Simulation summary

ScInW2N6 in Pm by HSE06 -> shortest In–neighbor distance in the first coordination shell 2.134 Å, maximum first-shell bond length around indium 2.464 Å
BiIn2SbTe6 in Pm by r2SCAN+D3(BJ) -> shortest In–neighbor distance in the first coordination shell 2.875 Å, maximum first-shell bond length around indium 3.147 Å
In₄N₃As in P3m1, uniaxially strained by -1.2% along [0001] by r²SCAN (remark: doubtful: the k-mesh, or the interpolation on it, may be too coarse) -> shortest In–neighbor distance in the first coordination shell 2.147 Å, maximum first-shell bond length around indium 2.221 Å
InTaSe₄ in P2/c, uniaxially strained by +2% along [100] by r²SCAN (remark: doubtful) -> shortest In–neighbor distance in the first coordination shell 2.662 Å, maximum first-shell bond length around indium 2.840 Å
ordered In₀.₅Ga₀.₂₅Al₀.₂₅As₀.₇₅P₀.₂₅ in Cm by HSE06 -> shortest In–neighbor distance in the first coordination shell 2.551 Å, maximum first-shell bond length around indium 2.657 Å
Rb₂TlInO₄ in P2/m by r²SCAN -> shortest In–neighbor distance in the first coordination shell 2.228 Å, maximum first-shell bond length around indium 2.251 Å
ordered InGaS₂.₅Se₀.₅ in C2 by HSE06 -> shortest In–neighbor distance in the first coordination shell 2.516 Å, maximum first-shell bond length around indium 2.759 Å
ordered SrCd₂Al₀.₅In₀.₅Si in C2 by r²SCAN -> shortest In–neighbor distance in the first coordination shell 2.837 Å, maximum first-shell bond length around indium 3.180 Å
ordered In₀.₅Ga₀.₅As₀.₂₅P₀.₅Sb₀.₂₅ in P2 by r²SCAN -> shortest In–neighbor distance in the first coordination shell 2.572 Å, maximum first-shell bond length around indium 2.730 Å
In₄Al₂AsPSb₄ in C2 by HSE06 -> shortest In–neighbor distance in the first coordination shell 2.614 Å, maximum first-shell bond length around indium 2.796 Å
InGa₂BSb₃P in Cm by r²SCAN -> shortest In–neighbor distance in the first coordination shell 2.537 Å, maximum first-shell bond length around indium 2.740 Å
In₄Sn in C2/m, -1.5% (001) biaxial strain by r²SCAN (remark: doubtful) -> shortest In–neighbor distance in the first coordination shell 3.246 Å